First-principles data

At the DD-RSH-CAM level, KNCO (R3m, no. 160) shows a calculated smallest direct gap of 9.246 eV.
According to MACE-MPA-0 (machine-learned potential), BiLuSi$_2$O$_7$ (C2, no. 5) has a formation energy of -2.87 eV atom⁻¹.
At the BEEF-vdW level, ReMnSr$_2$O$_6$ (Fm$\bar{3}$m, no. 225) (under 16 GPa) (remark: doubtful) shows a volume per atom of 11.4 Å³ per atom.
According to PET-MAD-S 1.6+D3(BJ) (machine-learned potential), Al$_2$NP (R3m, no. 160) has a K$_0$ of 124 GPa.
According to WC, AlGaBP$_3$ (Cm, no. 8) has a calculated smallest direct gap of 1.069 eV.
At the rVV10+SOC level, Hf$_2$VSeS$_5$ (Cm, no. 8) (under 3 GPa) shows an electronic DOS in a window of about ±0.2 eV centered on the Fermi energy of 0.474 states/eV per atom, a highest spin moment of any atom of 1.133 Bohr magnetons and a largest single-atom μ$_{orb}$ (magnitude) of 0.021 Bohr magnetons.
At the r²SCAN+D3(BJ) level, alpha-nitrogen (Pa$\bar{3}$, no. 205) (remark: doubtful) shows a lattice parameter a of 5.558 Å, a volumetric mass density of 1.083 g/cm3 and an average nearest-neighbor distance of 1.093 Å. In the lab, it shows a = 5.66 Å (cubic, cryogenic solid) and a density of 1.03 g/cm³ (solid, corrected to 0 K).
According to r²SCAN, TlInTe (C2/m) has a formation energy of -0.32 eV atom⁻¹.
At the rev-vdW-DF2 level, TiSe3 (Cmcm) (-2.4% biaxial strain in the (010) plane) shows an electronic DOS in a window of about ±0.2 eV centered on the Fermi energy of 0.287 states/eV per atom, an E(ε) − E(0) of 10.69 meV atom⁻¹ and a mean biaxial stress (tension positive) of -3.340 GPa.
At the r²SCAN level, BiCdAsO$_5$ (P$\bar{1}$, no. 2) (-3% isotropic strain within the (001) plane) shows a lattice parameter a of 5.328 Å, a b lattice parameter of 6.782 Å, a unit cell dimension c of 7.104 Å, a volumetric mass density of 7.066 g/cm3, an average nearest-neighbor distance of 1.875 Å and a d$_{min}$(O–first shell) of 1.693 Å.
According to PBEsol, Ga$_4$InIrY (P4/mmm, no. 123) has a lattice parameter a of 4.377 Å, a unit cell dimension c of 6.809 Å, a volumetric mass density of 8.592 g/cm3 and an average nearest-neighbor distance of 2.688 Å.
According to SevenNet-0 (machine-learned potential), Sc$_4$SeO$_2$ (R$\bar{3}$m, no. 166) (remark: doubtful: it relaxed to a cell whose proportions differ from the given one's by over 8%) has a G$_H$ of 40.41 GPa, an E$_{VRH}$ of 112.9 GPa, a c$_{11}$ of 217.9 GPa, a c$_{12}$ of 147.4 GPa, a c$_{13}$ of 161.8 GPa and a c$_{33}$ of 303.0 GPa.
According to vdW-DF2, cobalt digermanide (CoGe$_2$) (Cmce, no. 64) (remark: doubtful: it includes the strain energy of another functional's geometry) has a formation energy of 0.21 eV atom⁻¹.
According to PBEsol, D03 trimanganese silicide (remark: doubtful) has an electronic DOS in a window of about ±0.2 eV centered on the Fermi energy of 0.986 states/eV per atom, a mean magnitude of the group velocity on the Fermi surface of 1.806 10⁵ m/s, a spin polarisation in the vicinity of the Fermi level of 73.30 % and a highest spin moment of any atom of 2.238 Bohr magnetons. As measured, it has an ordered moment of 0.2 μB (Heusler type, for Mn, Mn II site, approximate).
At the optB88-vdW level, V$_2$OH$_2$F$_2$ (C2/c, no. 15) (+3.6% shear, axes [010] and [001]) shows a highest spin moment of any atom of 1.878 Bohr magnetons.
At the PBEsol level, Ti$_2$WZr$_2$C$_5$ (R$\bar{3}$m, no. 166) shows a formation energy of -0.72 eV atom⁻¹.
At the PBEsol level, A15 Nb3Sn (Pm-3n) (-1% biaxial strain in the (110) plane) shows an E(ε) − E(0) of 0.610 meV atom⁻¹ and a mean biaxial stress (tension positive) of -1.684 GPa.
According to PBEsol, La4TaAs2Te (P2/m) has a formation energy of -0.68 eV atom⁻¹.
According to HSE06, Ir4Al5 (P-1) has a calculated energy gap of 0.00 eV.
At the PET-MAD-S 1.6 (machine-learned potential) level, In$_4$Pt$_6$CaSr (P6/mmm, no. 191) shows a c$_{44}$ of 49.65 GPa, a Poisson's ratio (Hill) of 0.303, a speed of sound (longitudinal, polycrystalline) of 3.950 km s⁻¹, a shear sound speed (polycrystalline) of 2.098 km s⁻¹ and a Debye characteristic temperature from elastic data of 254.2 K.
According to AM05, Zr$_7$Te (Fm$\bar{3}$m, no. 225) has an electronic DOS in a window of about ±0.2 eV centered on the Fermi energy of 1.165 states/eV per atom.
At the HSE06 level, Li$_2$SiTe$_3$ (Imm2, no. 44) shows a volumetric mass density of 4.017 g/cm3, an average nearest-neighbor distance of 2.565 Å, a lattice parameter a of 4.171 Å, a b lattice parameter of 13.03 Å, a unit cell dimension c of 6.459 Å and an average distance from the Si site to its 4 nearest neighbors of 2.546 Å.
According to PET-OMat-S (machine-learned potential), Cs4Ag4Tl4BiSb3 (R3m) has a formation energy of -0.23 eV atom⁻¹.
At the r²SCAN level, IrZr$_6$Sb$_2$ (P$\bar{6}$2m, no. 189) shows a lattice parameter a of 7.876 Å, a unit cell dimension c of 3.664 Å, a volumetric mass density of 8.293 g/cm3, an average nearest-neighbor distance of 2.867 Å, a d$_{min}$(Ir–first shell) of 2.685 Å and a d$_{max}$ from Ir to its first coordination shell of 2.685 Å.